First-principles data

Compound	Case	Functional	Result
aqueous [Sn(C10H12N2O8)(H2O)2] complex	square antiprismatic, singlet, ligand bound by 2 amine N and 4 carboxyl O; ligand, in any protonation state: ethylenediaminetetraacetate	B3LYP-D4/C-PCM with 12 explicit outer waters	Sn–O(ligand carboxyl) bond distance (mean) 2.148 angstrom; average bond distance between Sn and the amine N of the ligand 2.449 angstrom; d_avg(Sn–OH₂) 2.248 angstrom; number of H-bonds donated to outer-shell waters 4; number of H-bonds accepted from outer-shell waters 8
[Sn(C2H3O2)(OH)4(H2O)]⁻ dissolved in water	octahedral, singlet, ligand bound by 1 carboxyl O; ligand, in any protonation state: acetate	B3LYP-D4/C-PCM with 12 explicit outer waters	Sn–O(ligand carboxyl) bond distance (mean) 2.155 angstrom; mean Sn–OH bond distance 2.053 angstrom; d_avg(Sn–OH₂) 2.224 angstrom; number of H-bonds donated to outer-shell waters 5; number of H-bonds accepted from outer-shell waters 8